First-principles data

With G₀W₀@PBEsol, we obtain for Ge3 Li1 Sr2 in #69 (start: PBEsol) a quasiparticle weight Z at the Fermi level by G0W0 from PBEsol of 0.682, a narrowing of the bands at the Fermi level by G0W0 from PBEsol of -13 % and an occupied bandwidth by G0W0 from PBEsol of 4.21 eV.
Calculations on GeSb3Se6 in R3 (start: PBEsol) with G₀W₀@PBEsol yield a quasiparticle weight Z at the Fermi level by G0W0 from PBEsol of 0.657, a narrowing of the bands at the Fermi level by G0W0 from PBEsol of -16 % and an occupied bandwidth by G0W0 from PBEsol of 4.96 eV.